Simulation summary

With PET-OMAD-S (machine-learned potential), we obtain for CsKPb2I6 (P4/mmm) (remark: without LO-TO splitting) a highest-frequency Γ mode without LO–TO splitting of 119 cm-1.
With PET-MAD-S 1.6 (machine-learned potential), we obtain for LaYPt4Pb4 (P4mm) (remark: without LO-TO splitting) a highest-frequency Γ mode without LO–TO splitting of 166 cm-1.
With SevenNet-l3i5 (machine-learned potential), we obtain for HfTi$_2$O$_6$ (C222, no. 21) (remark: without LO-TO splitting) a highest-frequency Γ mode without LO–TO splitting of 960 cm-1.
Calculations on fluorite-type cobalt disilicide (Fm$\bar{3}$m, no. 225) with GFN1-xTB (tight binding) (remark: without LO-TO splitting) yield a highest-frequency Γ mode without LO–TO splitting of 336 cm-1.